GGA-PBEsol gives orthorhombic AsCuGa₂Te₂ in F222 (remark: doubtful: it relaxed to a cell whose proportions differ from the given one's by over 8%) a shear modulus (Hill average) of 29.33 GPa, a Young's modulus (Hill average) of 75.70 GPa, an elastic constant C11 of 103.3 GPa, an elastic constant C12 of 29.83 GPa, an elastic constant C13 of 47.18 GPa and an elastic constant C33 of 87.23 GPa.

PET-OMat-S (machine-learned potential) gives tetragonal AlGe₂Sb in I4̄2d a shear modulus (Hill average) of 31.62 GPa, a Young's modulus (Hill average) of 78.24 GPa, an elastic constant C11 of 79.11 GPa, an elastic constant C12 of 35.43 GPa, an elastic constant C13 of 33.99 GPa and an elastic constant C33 of 81.47 GPa.

PET-OMat-S (machine-learned potential) gives Mg3La3IrPd2 in P-62m a shear modulus (Hill average) of 21.14 GPa, a Young's modulus (Hill average) of 57.01 GPa, an elastic constant C11 of 83.55 GPa, an elastic constant C12 of 46.75 GPa, an elastic constant C13 of 54.72 GPa and an elastic constant C33 of 86.08 GPa.

PET-OMAD-S (machine-learned potential) predicts that monoclinic AgBi₃Si₂ in Cc has a shear modulus (Hill average) of 12.07 GPa, a Young's modulus (Hill average) of 33.14 GPa, a highest zone-centre vibration of the computed cell of 300.9 cm⁻¹, a Poisson's ratio (Hill average) of 0.373, a longitudinal speed of sound in a polycrystal of 2.912 km/s and a transverse speed of sound in a polycrystal of 1.312 km/s.

Stillinger-Weber (force field) predicts that monoclinic Cd₃Hg₉S₁₀Se₂ in Pm has a shear modulus (Hill average) of 26.87 GPa, a Young's modulus (Hill average) of 70.69 GPa, a highest zone-centre vibration of the computed cell of 358.0 cm⁻¹, an energy of mixing from Cd6S5Se and Hg6S5Se in the R3m structure of 0.716 meV/atom, a Poisson's ratio (Hill average) of 0.315 and a longitudinal speed of sound in a polycrystal of 3.743 km/s.

PET-OMat-S (machine-learned potential) gives rhombohedral As₂Au₃CsRb₂ in R3̄m a shear modulus (Hill average) of 4.84 GPa, a Young's modulus (Hill average) of 13.26 GPa, an elastic constant C11 of 21.62 GPa, an elastic constant C12 of 9.52 GPa, an elastic constant C13 of 14.90 GPa and an elastic constant C33 of 42.18 GPa.

MACE-MPA-0 (machine-learned potential) gives tetragonal FeGa₅Ru₄ in P4/mmm a shear modulus (Hill average) of 73.45 GPa, a Young's modulus (Hill average) of 190.3 GPa, an elastic constant C11 of 243.2 GPa, an elastic constant C12 of 112.6 GPa, an elastic constant C13 of 113.8 GPa and an elastic constant C33 of 229.0 GPa.

EAM (force field) gives triclinic Ag₂Cu₂NiPd₇ in P1 a shear modulus (Hill average) of 43.32 GPa, a Young's modulus (Hill average) of 119.6 GPa, a highest zone-centre vibration of the computed cell of 217.8 cm⁻¹, an energy of mixing from Pd4CuAg and Ni4CuAg in the C2/m structure of 3.853 meV/atom, a Poisson's ratio (Hill average) of 0.381 and a longitudinal speed of sound in a polycrystal of 4.522 km/s.

PET-OMat-S (machine-learned potential) gives cubic CrGa₂Ir in Fm3̄m a shear modulus (Hill average) of 45.01 GPa, a Young's modulus (Hill average) of 122.3 GPa, an elastic constant C11 of 174.5 GPa, an elastic constant C12 of 129.5 GPa, an elastic constant C44 of 71.39 GPa and a Poisson's ratio (Hill average) of 0.359.

PET-OMAD-S (machine-learned potential) predicts that Nb3VIr4 in I4/mmm has a shear modulus (Hill average) of 100.2 GPa, a Young's modulus (Hill average) of 266.9 GPa, a highest zone-centre vibration of the computed cell of 246.8 cm⁻¹, an energy of mixing from NbIr and VIr in the P4/mmm structure of 23.50 meV/atom, a Poisson's ratio (Hill average) of 0.332 and a longitudinal speed of sound in a polycrystal of 5.131 km/s.

PET-OMat-S (machine-learned potential) predicts that LiAuP2 in C2/m has a shear modulus (Hill average) of 22.97 GPa, a Young's modulus (Hill average) of 57.20 GPa, a Poisson's ratio (Hill average) of 0.245, a longitudinal speed of sound in a polycrystal of 3.484 km/s, a transverse speed of sound in a polycrystal of 2.025 km/s and an elastic Debye temperature of 247.7 K.

PET-OMat-S (machine-learned potential) gives tetragonal Ca₂CuGe₄Zn₁₁ in I4/mmm a shear modulus (Hill average) of 27.05 GPa, a Young's modulus (Hill average) of 71.24 GPa, a highest zone-centre vibration of the computed cell of 235.9 cm⁻¹, an energy of mixing from CaCu6Ge2 and CaZn6Ge2 in the P4/mmm structure of -12.68 meV/atom, a Poisson's ratio (Hill average) of 0.317 and a longitudinal speed of sound in a polycrystal of 4.056 km/s.

EAM (force field) gives orthorhombic AuCu₄ in Immm a shear modulus (Hill average) of 52.03 GPa, a Young's modulus (Hill average) of 142.8 GPa, a Poisson's ratio (Hill average) of 0.373, a longitudinal speed of sound in a polycrystal of 4.648 km/s, a transverse speed of sound in a polycrystal of 2.095 km/s and an elastic Debye temperature of 301.9 K.

SevenNet-l3i5 (machine-learned potential) gives YMn4Si2 in Cmmm a shear modulus (Hill average) of 44.68 GPa, a Young's modulus (Hill average) of 119.8 GPa, a Poisson's ratio (Hill average) of 0.340, a longitudinal speed of sound in a polycrystal of 5.440 km/s, a transverse speed of sound in a polycrystal of 2.677 km/s and an elastic Debye temperature of 372.3 K.

PET-OMat-S (machine-learned potential) predicts that orthorhombic Ru₅Sc₆Sn in Immm has a shear modulus (Hill average) of 51.33 GPa, a Young's modulus (Hill average) of 135.6 GPa, a Poisson's ratio (Hill average) of 0.321, a longitudinal speed of sound in a polycrystal of 5.232 km/s, a transverse speed of sound in a polycrystal of 2.689 km/s and an elastic Debye temperature of 345.8 K.

SevenNet-l3i5 (machine-learned potential) predicts that hexagonal Al₃CuY₂ in P6₃/mmc has a shear modulus (Hill average) of 31.06 GPa, a Young's modulus (Hill average) of 81.73 GPa, an elastic constant C11 of 112.0 GPa, an elastic constant C12 of 53.66 GPa, an elastic constant C13 of 50.67 GPa and an elastic constant C33 of 131.9 GPa.